Computed values

Crystal	Space group	Method	Result
Ta14NbRh	Cmmm	r²SCAN	reflectance (450 nm) 50 %; reflectance (550 nm) 53 %; reflectance (633 nm) 59 %; reflectance (650 nm) 61 %
LaNiO2(O2)	P-1	GW (G0W0 from r2SCAN)	calculated band gap 1.86 eV